Calculated properties

A Zn atom (bonded to 3 O; to 4 O without the defect; 2.22 Å from the defect) at an O vacancy (charge 0; the missing O was bonded to 4 Zn; nearest metals Zn at 1.5 Å, Zn at 1.6 Å, Zn at 1.9 Å, Zn at 2.2 Å and Zn at 3.1 Å) in amorphous Ga-Zn oxide (Ga:Zn = 1:2) was studied in LAK on r²SCAN geometries (remark: such values missed their lab check; a learned potential made the glass), where its ⁶⁷Zn quadrupolar coupling constant C_Q equals 37.2 MHz.
A Zn atom (bonded to 4 O; 2.73 Å from the defect) at an O vacancy with one H 2.1 Å away (charge -1; as H on metal; the missing O was bonded to 1 In and 3 Zn; the metals nearest to the vacant site are Zn at 1.6 Å, Zn at 1.9 Å, In at 2.0 Å, Zn at 2.7 Å and Zn at 3.3 Å) in amorphous indium gallium zinc oxide with an atomic ratio of In:Ga:Zn = 3:1:1 was studied in r2SCAN (remark: not checked against measurements; a learned potential made the glass; it may ionize in a larger cell; metals trap two of the electrons, and in HSE06 such forms are almost never as stable as charge +1; without the cell's charged background, about 0.2 eV higher per unit of positive charge; with the core hole its sign may differ), where its initial-state ΔBE(Zn 1s) vs. the Zn mean in the defect-free film equals 0.25 eV and its Zn 1s binding energy shift in the initial-state approximation, relative to the same atom without the defect equals 0.11 eV.
Si_Al-B_Al in AlN (aluminum nitride) (charge -1, atom: Si with 4 N at 1.68 to 1.80 Å, part of the defect) was studied in r2SCAN, where its ground-state q_Bader(Si) equals 3.02 e.
An O atom (bonded to 1 In and 2 Ga; 2.35 Å from the defect) at interstitial H (charge -1; as a hydroxyl; nearest metals In at 2.4 Å, Ga at 2.5 Å, Ga at 2.7 Å, In at 2.8 Å and In at 2.8 Å) in amorphous In-Ga-Zn oxide (In:Ga:Zn = 1:4:1) was studied in r2SCAN (remark: not checked against measurements; a learned potential made the glass; metals trap two of the electrons, and in HSE06 such forms are almost never as stable as charge +1; includes a lasting rearrangement of the glass; without the cell's charged background, about 0.2 eV higher per unit of positive charge; with the core hole its sign may differ), where its initial-state ΔBE(O 1s) vs. the O mean in the defect-free film equals 0.20 eV and its O 1s binding energy shift in the initial-state approximation, relative to the same atom without the defect equals 0.23 eV.
Within rev-vdW-DF2, the reaction Hf(N(CH3)2)3(NH3)(Cp)* → Hf(N(CH3)2)3(Cp)* + NH3* on Hf/N-terminated HfN(100) (remark: this method puts whole depositions too far uphill) is found to have an energy change of the surface reaction, each species adsorbed on its own of -0.51 eV.
interfacial Pt in the Cu(111)/Ti-TiN(111) coincidence interface (Ti-terminated TiN) (most favorable segregation site, 1 solute per 0.66 nm², supercell with 4:3 surface cells, rotation angle 30°, in-plane strains in TiN of -2.4% and -2.4%) was studied in r2SCAN (remark: an idealized interface, with no sites tried inside the TiN), where its shortest Pt-Ti distance from the solute equals 2.45 Å, its shortest Pt-Cu distance from the solute equals 2.48 Å, its magnetic moment of the Pt solute (Hirshfeld) equals 0.00 Bohr magnetons and its V_Voronoi of the Pt solute equals 13.1 Å^3.
A B atom (in BH2; bonded to 2 H, and to 3 Al of the surface) of the adsorbed product of the step BH3 → BH2* + H* on clean Al(111) (θ = 0.91 nm⁻²) was studied in RPBE ΔSCF on r²SCAN+rVV10 geometries (remark: not checked against measurements; the product may have lower forms), where its shift in B 1s core ionisation energy (binding energy plus adsorbate-free surface work function) relative to boron attached to 3 H in BH3 gas equals -6.44 eV.
Within r2SCAN, interstitial gold (Au_i) diffusion in RhSi (rhodium silicide) (Pnma) (lattice constants ordered as b < a < c) is found to have a net Bader charge of the Au atom in the transition state of -1.62 e, a magnetic moment of Au at the transition state of 0 Bohr magnetons, a relaxation volume at the saddle point of 25.9 Å^3, a shortest Au-Si interatomic distance at the saddle point of 2.25 Å and a shortest Au-Rh interatomic distance at the saddle point of 2.58 Å.
the gas-phase formation of TaH4(CH3O) and SiH3OCH3 from TaH3(CH3O)2 and SiH4 via ligand exchange was studied in PBE0-D3(BJ)//ωB97X-D3(BJ) (remark: not checked against measurements), where its enthalpy change of the reaction at 298 K equals 126.6 kJ/mol.
Within LC-ωPBE-D3(BJ)/SMD//B3LYP-D4, the aqueous oxidation of the Si-Si bond of SiH(NH2)2-SiH3 (a cluster model of silicon-rich nitride) by peracetic acid (3 extra explicit H2O, [etchant] = 1 M, multistep oxidation pathway) (remark: this method missed its lab check; the change with temperature is unreliable) is found to have a log10 of the reaction rate per bond in 1/s from the Eyring equation at 80 °C with 1 M etchant of 6.0.
F-43m GaSb with [Be_Ga] = 1.1×10²¹ cm⁻³ (6.25% of Ga sites) (periodically repeated neutral impurities, r2SCAN+rVV10 lattice of the pure host) was studied in r2SCAN (remark: the same calculation in HSE06 missed its lab check), where its SOC-induced change in optical effective mass (undoped host, rigid bands, same hole concentration) equals 29 %.
gaseous Re(NH2) (name: amidorhenium) was studied in binary-encounter-Bethe (BEB) theory on G0W0 levels//ωB97X-D3(BJ) (remark: not checked against measurements), where its Maxwellian-averaged ionization rate coefficient at an electron temperature of 2 eV equals 1.4e-15 m³/s, its Maxwellian-averaged ionization rate coefficient at an electron temperature of 3 eV equals 6.7e-15 m³/s, its Maxwellian-averaged ionization rate coefficient at an electron temperature of 5 eV equals 2.8e-14 m³/s and its Maxwellian-averaged ionization rate coefficient at an electron temperature of 10 eV equals 1e-13 m³/s.
the aqueous cleavage of the Si-N bond of Si(NH2)3-NHBH2 (a cluster model of SiBN) by water (helped by H3PO4) (3 further explicit waters, etchant at 1 mol/L, associative path) was studied in ωB97M-V/SMD//B3LYP-D4 (remark: this method missed its lab check; probably overstates the barrier, as another protonated group would leave first; ωB97M-V's Si-N barriers are far below those from measured etch rates), where its Gibbs free energy barrier at 25 °C (largest rise from the reactants or any preceding minimum, including off-path minima) equals 95.8 kJ/mol and its log10 of the reaction rate per bond in 1/s from the Eyring equation at 25 °C with 1 M etchant equals -4.0.
Within PBE0-D3(BJ)//ωB97X-D3(BJ), the gas-phase metathesis reaction V(N(CH3)2)4 + Si2H6 ⟶ VH(N(CH3)2)3 + CH3N(CH3)SiH2SiH3 (remark: not checked against measurements; the saddle lies below the separated products) is found to have an activation enthalpy ΔH‡ at 298 K for the doublet pathway from isolated reactants of 38.3 kJ/mol.
Within r²SCAN on HSE06 geometries, P on Si's site next to a vacancy of Si in 3C-SiC (F-43m) (3C polytype, charge -1, spin 1, about Cs symmetry, nucleus: Si with 4 C at 1.82 to 1.92 Å, 1.82 Å from the atom with the most spin, mean of 2 alike) (remark: the isotropic part lacks core polarization) is found to have a Fermi-contact hyperfine coupling a for silicon-29 of 11.9 MHz and a ²⁹Si anisotropic hyperfine parameter b (with A∥ = a + 2b) of -0.43 MHz.
Within HSE06, In on Hf's site next to interstitial Cu in monoclinic HfO2 (P21/c) (charge +1, spin 1/2, about C1 symmetry, nucleus: O with 1 Cu at 1.91 Å, 2 Hf at 2.09 to 2.18 Å and 1 In at 2.24 Å, 1.91 Å from the atom with the most spin) is found to have a principal component of A(¹⁷O) with the smallest absolute value of -26.9 MHz, a ¹⁷O A-tensor eigenvalue of intermediate magnitude of -27.4 MHz, a ¹⁷O principal hyperfine coupling constant (largest in magnitude) of -72.7 MHz and a core spin-polarisation contribution to A_iso(¹⁷O) of 11.9 MHz.
A C atom (bonded to H, 2 C and Ir; one of 7 alike) of intact adsorbed (1,5-cyclooctadiene)(ethylcyclopentadienyl)iridium on Ir(111), with a quarter layer of O in fcc hollows (2×2) (coverage 0.98 per nm²) was studied in r²SCAN+rVV10, where its bonded C–H distance equals 1.09 Å, its minimum bond distance r_min(C–C) equals 1.43 Å, its maximum C–C bond length equals 1.51 Å, its bonded C–Ir distance equals 2.13 Å and its perpendicular height above the outermost heavy atom of the adsorbate-free substrate equals 4.2 Å.
the reaction Rh(EtCp)(chd)* + O* → Rh(cyclo[CH2CHCHCHCHCH])(EtCp)* + OH* on Rh(100) (chd: 1,3-cyclohexadiene) was studied in harmonic transition-state theory on r²SCAN+rVV10//rev-vdW-DF2 (remark: the same calculation in rev-vdW-DF2 missed its lab check on barriers), where its log10 of the forward rate coefficient in s⁻¹ per surface site at 200 °C, for unit coverages of the reactants equals -4.3, its log10 of the forward rate coefficient in s⁻¹ per surface site at 300 °C, for unit coverages of the reactants equals -1.2 and its log10 of the forward rate coefficient in s⁻¹ per surface site at 400 °C, for unit coverages of the reactants equals 0.9.
An Al atom (bonded to 4 N at 1.84 to 2.21 Å; 2.7 Å from the defect's centre; 3.4 Å into the Al0.25Ga0.75N from the interface at the Ga face (0001) of GaN) at an N vacancy (charge +3; 6.1 Å into the Al0.25Ga0.75N from the interface at the Ga face (0001) of GaN) in a stack of pseudomorphic Al0.25Ga0.75N on GaN(0001) was studied in HSE06 ΔSCF (remark: atoms' shifts narrowly missed their lab check; one small model of the interface; the alloy is an ordered stand-in; the frozen core made Al's shifts 12% off in test molecules), where its XPS binding-energy shift of Al 2p from the same atom's defect-free value equals 1.57 eV.
MgZnO2 (Pmc21) with In on 3.12% of the Zn sites (6.6×10²⁰ cm⁻³) (ordered alloy, periodic array of neutral dopants, at the undoped r2SCAN lattice, no spin-orbit coupling) was studied in r2SCAN (remark: not checked against measurements), where its root-mean-square matrix element for electron scattering by dopants, multiplied by the cell volume, at wavevector transfer 0.56 Å⁻¹ and 0.78 eV from the band edge equals 220 eV Å³.
Within r²SCAN+rVV10 on rescaled r²SCAN geometries, C trapped at a vacancy of Nb in NbSi2 (P6222) (C next to 4 Si, including the vacancy's formation, C taken from CH4 with release of H2, removed Nb referred to the pure element) (remark: not checked against measurements) is found to have a solution energy E_sol excluding zero-point energy of 7.02 eV and a ZPE-corrected solution energy (ZPE from r2SCAN) of 6.44 eV.
the reaction CH3C(CH3)N* → CH3C(CH2)N* + H* on Al-terminated NiAl(100) was studied in RPBE//rev-vdW-DF2 (remark: not checked against measurements), where its energy change of the surface reaction, each species adsorbed on its own equals -0.14 eV.
Within r²SCAN+rVV10, the reaction N-ZrCl2(NH2)* + NH3 → N-ZrCl(NH2)2* + HCl (co-reactant's ligand exchange; following N-H* + ZrCl4 → N-ZrCl3* + HCl and then N-ZrCl3* + NH3 → N-ZrCl2(NH2)* + HCl; the grafted Zr is bonded to one N and three NH2 of the surface) on β-Si3N4(0001) slab with 6.0 NH2 and 6.0 NH surface sites per nm² (in-plane supercell area of 1.50 nm²) is found to have a ZPE contribution to E_a (from the adsorbed state) of -0.06 eV, a ZPE correction to the TS energy (relative to separated reactants) of 0.00 eV, a ZPE(adsorbed pre-reaction complex) − ZPE(separated reactants) of 0.06 eV and a ZPE correction to the reaction energy from separated reactants to separated products of -0.10 eV.
Within rev-vdW-DF2, a stack of WSe2, MoSe2 and WSe2 (bottom to top) in AbA CaC AcA stacking (sites lettered from the bottom, anions in capitals, strained to a common lattice) (remark: not checked against measurements; sensitive to the choice of valence shells) is found to have an interlayer E_bind (per interface) of 22.76 meV/Å^2.